DFT results

According to r2SCAN with half a core hole, an O atom (neighbours Ga at 1.85 Å (which has 4 O), In at 2.08 Å (5 O), In at 2.09 Å (5 O)) in reduced-density amorphous InGaZnO$_4$ (ρ = 5.53 g cm⁻³) (pristine structure from quench run 3, 1 eV line broadening, absolute energy scale set by the measured peak of ZnO) (remark: not checked against measurements; a learned potential made the glass) has an O K-edge absorption cross section at the 1st of 4 peaks of 0.98 Mb, an O K-edge absorption cross section at the 2nd of 4 peaks of 0.80 Mb, an O K-edge XANES peak cross-section (peak 3 of 4) of 0.83 Mb and a maximum cross-section of the 4th of 4 peaks in the O K-edge absorption spectrum of 0.64 Mb.

According to r2SCAN with half a core hole, an O atom (neighbours Ga at 1.88 Å (which has 5 O), Zn at 1.93 Å (4 O), In at 2.06 Å (5 O)) in amorphous 1:1:4 indium-gallium-zinc oxide (pristine structure from quench run 1, 1 eV line broadening, absolute energy scale set by the measured peak of ZnO) (remark: not checked against measurements; a learned potential made the glass) has an O K-edge absorption cross section at the 1st of 5 peaks of 0.94 Mb, an O K-edge absorption cross section at the 2nd of 5 peaks of 0.86 Mb, an O K-edge XANES peak cross-section (peak 3 of 5) of 0.79 Mb, a maximum cross-section of the 4th of 5 peaks in the O K-edge absorption spectrum of 0.68 Mb and a maximum cross-section of the 5th of 5 peaks in the O K-edge absorption spectrum of 0.47 Mb.